At the DFT-PBEsol level, the (010) surface of Zn4SSe3 (space group Cm) (7.9 Å film) shows an ionization potential of 5.78 eV.
At the DFT-r2SCAN level, the (11-20) surface of trigonal HfZr2TiN4 (space group P3m1) (4.6 Å thick) shows a surface energy of 2.57 J/m².
According to DFT-PBEsol, rhombohedral Cd3InGaO6 (space group R3m) has a shear modulus (Hill average) of 25.75 GPa, a Young's modulus (Hill average) of 72.50 GPa, an elastic constant C11 of 160.4 GPa, an elastic constant C12 of 108.6 GPa and an elastic constant C13 of 109.2 GPa.
According to DFT-r2SCAN, Ag substituting for Mg in BaMgZn2 (space group R-3m) (12.5% Ag) has a lattice constant a of 4.626 Å, a lattice constant c of 17.79 Å, a mean distance from the doped site to its 6 nearest neighbours of 2.651 Å and a change in volume per atom of -0.927 %.
At the DFT-r2SCAN level, the (11-20) surface of trigonal PdAuSnBi (space group P3m1) (6.4 Å thick) shows a surface energy of 0.75 J/m².
According to vdW-DF-cx, tetragonal Cs2AgPbCl6 (space group I4/m) has a density of states within about 0.4 eV of the Fermi level of 0.151 states/eV per atom.
According to MS-PBEl, the (11-20) surface of rhombohedral GaAl3BAs5 (space group R3m) (3.9 Å thick) has an electron affinity of 3.65 eV.
At the DFT (LDA) level, a Co atom occupying a Ru lattice site in tetragonal ruthenium oxide (space group P42/mnm) (Co doping level: 25%) shows a density of states within about 0.4 eV of the Fermi level of 0.594 states/eV per atom.